First-principles data

At the PW6B95-D3(BJ)//ωB97X-D3(BJ) level, the reactant complex of the gas-phase protolysis MoCp2Cl2 + CH3OH → Mo(CH3O)Cp2Cl + HCl (total electron spin 0) (remark: not checked against measurements) shows an enthalpy at 298 K relative to the separated reactants of -39.7 kJ/mol.
According to ωB97M-V//ωB97X-D3(BJ), the prereaction complex for the ligand exchange TaH2I3(g) + BH3(g) → TaH3I2(g) + BH2I(g) (total electron spin 0) (remark: not checked against measurements) has an enthalpy at 298 K relative to the separated reactants of -172.9 kJ/mol.